When the reaction pyrrole → NC4H4* + H* (by N-H scission, opening one of the surface's Si-O bonds) on methylated amorphous SiO$_{2}$ with 2.8 Si-CH$_{3}$/nm² and 1.4 OH/nm² (model of SiOCH) (1.45 nm² surface unit cell, gas-phase pressure of 10 Pa) is calculated with transition-state theory on r2SCAN+rVV10 (remark: this method missed its lab check on sticking probabilities; one patch of a glass that a learned potential made; the product can fall back, so it assumes a further step that takes 1 s; the slab may have a lower form; with estimated vibrations), the log10 of the net rate per site in s⁻¹, ignoring competing reactions (150 °C) is -26.1, the log10 of the net rate per site in s⁻¹, ignoring competing reactions (250 °C) is -23.7, the log10 of the net rate per site in s⁻¹, ignoring competing reactions (350 °C) is -22.0 and the log10 of the net rate per site in s⁻¹, ignoring competing reactions (450 °C) is -20.8. When the reaction N-[C2H6ClSi]* + HfCl4 → N-HfCl3* + [C2H6ClSi]Cl at a full inhibitor layer of dichlorodimethylsilane (bound by SiMe2Cl2 + H* → SiC2H6Cl* + HCl; 2.6 per nm²) on amorphous Si3N4 with 4.3 NH2 and 4.3 NH per nm² (1.16 nm² cell, gas at 10 Pa) is calculated with transition-state theory on HSE06-D3(BJ)//r2SCAN+rVV10 (remark: not checked against measurements; a higher saddle may lie on the way; its edge-sharing tetrahedra may be unusually reactive; one patch of a glass that a learned potential made; the slab has a lower form; with estimated vibrations), the log10 of the net rate per site in s⁻¹, ignoring competing reactions (150 °C) is -29.9, the log10 of the net rate per site in s⁻¹, ignoring competing reactions (250 °C) is -24.7 and the log10 of the net rate per site in s⁻¹, ignoring competing reactions (350 °C) is -21.1. We ran transition-state theory on rev-vdW-DF2//r2SCAN+rVV10 on the reaction AlMe2(OiPr) → AlMe(OiPr)* + Me* (AlMe2(OiPr) = isopropoxodimethylaluminium) at a full inhibitor layer of (dimethylamino)trimethylsilane (bound by SiMe3(NMe2) → SiC5H14N* + ½ H2; 1.9 per nm²) on clean (0001) surface of ruthenium (1.57 nm² surface unit cell, gas-phase pressure of 10 Pa) (remark: not checked against measurements; from a constrained structure, not a true saddle; the inhibitors move aside, over an unknown barrier; the product can fall back, so it assumes a further step that takes 1 s; the top may be a constrained point on the way into the layer; with estimated vibrations) and found that its log10 of the net rate per site in s⁻¹, ignoring competing reactions (150 °C) is -6.5, its log10 of the net rate per site in s⁻¹, ignoring competing reactions (250 °C) is -5.8 and its log10 of the net rate per site in s⁻¹, ignoring competing reactions (350 °C) is -6.7. We ran transition-state theory on rev-vdW-DF2//r2SCAN+rVV10 on the reaction O-H* + MoO2Cl2 → O-MoO2Cl* + HCl at a full inhibitor layer of tris(dimethylamino)(methyl)silane (bound by SiMe(NMe2)3 + H* → SiC5H15N2* + C2H7N; 1.8 per nm²) on a-Al$_{2}$O$_{3}$ with a surface OH coverage of 7.2 per nm² (1.11 nm² surface unit cell, gas-phase pressure of 10 Pa) (remark: not checked against measurements; one patch of a glass that a learned potential made; other bonds change too; the slab has a lower form; with estimated vibrations) and found that its log10 of the net rate per site in s⁻¹, ignoring competing reactions (250 °C) is -2.3, its log10 of the net rate per site in s⁻¹, ignoring competing reactions (400 °C) is -2.0 and its log10 of the net rate per site in s⁻¹, ignoring competing reactions (550 °C) is -1.8.